Task: estimate the r2SCAN meta-GGA result for the (11-20) surface plane of Cd2PCl (space group P3m1) (d_slab = 4.3 Å).
Answer: surface energy 0.21 J/m²

Q: What does SevenNet-l3i5 (machine-learned potential) give for the (100) surface of ZnSO4 (space group I-4) (5.0 Å film)?
A: The surface energy is 0.33 J/m².

Task: estimate the revPBE+D3(BJ) result for the (11-20) surface of InGaNAs (space group P3m1) (5.6 Å film) (remark: doubtful: it includes the strain energy of another functional's geometry).
Answer: surface energy 0.44 J/m²

Q: What does DFT-LDA give for the (100) surface plane of cassiterite (SnO2) (d_slab = 9.5 Å) (remark: doubtful: it includes the strain energy of another functional's geometry)?
A: The surface energy is 1.61 J/m².

Task: estimate the GGA-PBEsol result for the (100) surface plane of orthorhombic RuTe2 (d_slab = 8.0 Å) (remark: doubtful: it includes the strain energy of another functional's geometry).
Answer: surface energy 1.57 J/m²

Q: What does PET-OMAD-S (machine-learned potential) give for the (001) surface plane of Ag2Mg (space group Immm) (d_slab = 17.7 Å)?
A: The surface energy is 1.25 J/m².

Task: estimate the GGA-PBEsol result for the (110) surface of Hf2PtCu (space group P4/mmm) (9.4 Å film) (remark: doubtful: it includes the strain energy of another functional's geometry).
Answer: surface energy 1.84 J/m²

Q: What does GGA-PBE give for the (11-20) surface of HgTiN2 (space group P3m1) (5.1 Å film)?
A: The surface energy is 0.95 J/m².

Q: What does PET-OMat-S+D3(BJ) (machine-learned potential) give for the (11-20) surface plane of ScLiS2 (space group R-3m) (d_slab = 7.4 Å)?
A: The surface energy is 1.14 J/m².

Task: estimate the MACE-MPA-0 (machine-learned potential) result for the (10-11) surface plane of CuAl (space group R-3m) (d_slab = 4.8 Å).
Answer: surface energy 0.94 J/m²

Task: estimate the GGA-PBE result for the (010) surface plane of TiSc2SiO7 (space group Cm) (d_slab = 8.8 Å).
Answer: surface energy 1.15 J/m²

Q: What does DFT-LDA give for the (110) surface plane of KCsSiF6 (space group F-43m) (d_slab = 9.1 Å) (remark: doubtful: it includes the strain energy of another functional's geometry)?
A: The surface energy is 0.23 J/m².

Task: estimate the GGA-PBE result for the (110) surface plane of ZrSiO4 (space group F-43m) (d_slab = 8.8 Å).
Answer: surface energy 1.41 J/m²

Task: estimate the GGA-PBE result for the (001) surface plane of SnAuNi2 (space group Cmcm) (d_slab = 4.3 Å) (remark: doubtful: it includes the strain energy of another functional's geometry).
Answer: surface energy 0.87 J/m²

Task: estimate the DFT-LDA result for the (001) surface plane of rutile VO2 (d_slab = 4.2 Å).
Answer: surface energy 1.95 J/m²

Task: estimate the SevenNet-l3i5 (machine-learned potential) result for the (11-20) surface plane of CoIrSi4 (space group R-3m) (d_slab = 5.8 Å).
Answer: surface energy 1.35 J/m²

Q: What does SevenNet-0 (machine-learned potential) give for the (110) surface plane of B20 NiSi (space group P213) (d_slab = 9.6 Å)?
A: The surface energy is 0.69 J/m².

Q: What does PET-MAD-S 1.6 (machine-learned potential) give for the (001) surface plane of BaSiN2 (space group Cmce) (d_slab = 11.5 Å)?
A: The surface energy is 1.45 J/m².

Q: What does GGA-PBEsol give for the (11-20) surface plane of ZnCdSSe (space group P3m1) (d_slab = 8.0 Å)?
A: The surface energy is 0.25 J/m².

Q: What does LAK give for the (100) surface plane of β-AlGaO3 (d_slab = 17.7 Å) (remark: doubtful: it includes the strain energy of another functional's geometry)?
A: The surface energy is 0.87 J/m².

Q: What does GGA-PBE give for the (010) surface plane of IrTiO4 (space group Cmmm) (d_slab = 9.8 Å)?
A: The surface energy is 0.83 J/m².

Task: estimate the PET-OMAD-S (machine-learned potential) result for the (110) surface plane of Ga2CdPdSr (space group P4/nmm) (d_slab = 6.6 Å).
Answer: surface energy 0.84 J/m²

Q: What does GGA-PBEsol give for the (010) surface plane of Al2AsSb (space group Cm) (d_slab = 10.6 Å)?
A: The surface energy is 0.58 J/m².

Q: What does PW91 give for the (010) surface of Li2AgCl3 (space group Immm) (10.5 Å film) (remark: doubtful: it includes the strain energy of another functional's geometry)?
A: The surface energy is 0.08 J/m².